rhombohedral ordered SnS₀.₅Te₀.₅ [R3̄m], (112̄0) slab, 8.5 Å thick
functional: optB88-vdW
remark: doubtful: it includes the strain energy of another functional's geometry
surface energy: 0.36 J/m²

orthorhombic PtNiGeSi [Pmn2₁], (100) slab, 7.0 Å thick
functional: DFT (PBEsol)
surface energy: 1.66 J/m²

GaAl4As5 [R3m], (11-20) surface, 6.1 Å film
functional: MACE-MPA-0 (machine-learned potential)
surface energy: 0.64 J/m²

rhombohedral PbSnTe₂ [R3̄m], (112̄0) slab, 9.0 Å thick
functional: DFT (PBE)
remark: doubtful: it includes the strain energy of another functional's geometry
surface energy: 0.20 J/m²

trigonal Te [P3121], (0001) surface, 15.9 Å film
functional: r2SCAN+D4
remark: doubtful: it includes the strain energy of another functional's geometry
surface energy: 0.51 J/m²

Sn2SeTe [R-3m], (11-20) surface, 4.3 Å film
functional: DFT (PBEsol)
surface energy: 0.26 J/m²

beta-MnB, (001) slab, 4.1 Å thick
functional: MACE-MPA-0 (machine-learned potential)
surface energy: 2.95 J/m²

KScSTe [R3m], (11-20) surface, 6.1 Å film
functional: PET-OMat-S (machine-learned potential)
surface energy: 0.42 J/m²

monoclinic ZrO₂, (010) slab, 5.2 Å thick
functional: DFT (PBEsol)
remark: doubtful: the cell's symmetry or starting geometry may have kept it from a lower structure
surface energy: 2.43 J/m²
lab value: ZrO2 (monoclinic, P21/c): mean surface energy 3.4 J/m² (surface enthalpy, anhydrous surface, averaged over facets, calorimetry on nanoparticles)

Al2GeSiO7 [Cm], (010) surface, 3.9 Å film
functional: DFT (r2SCAN)
remark: doubtful: it includes the strain energy of another functional's geometry
surface energy: 2.36 J/m²

rutile CrO₂ [P4₂/mnm], (001) slab, 7.3 Å thick
functional: MACE-MPA-0 (machine-learned potential)
surface energy: 1.39 J/m²

monoclinic Ga₄GeS₈ [C2/m], (110) slab, 7.0 Å thick
functional: DFT (PBEsol)
remark: doubtful: it includes the strain energy of another functional's geometry
surface energy: -0.01 J/m²

orthorhombic ordered Mg₀.₆Cd₀.₄O [Immm], (010) slab, 6.7 Å thick
functional: PET-OMat-S (machine-learned potential)
surface energy: 0.61 J/m²

monoclinic SnGeSb₂Te₅ [Cm], (010) slab, 12.2 Å thick
functional: SevenNet-l3i5 (machine-learned potential)
surface energy: 0.07 J/m²

rhombohedral ordered In₀.₂Ga₀.₄Al₀.₄Sb [R3m], (112̄0) slab, 6.6 Å thick
functional: DFT (r2SCAN)
surface energy: 0.57 J/m²

orthorhombic TiRuO₄ [Cmmm], (010) slab, 13.2 Å thick
functional: DFT (PBEsol)
remark: doubtful
surface energy: 0.66 J/m²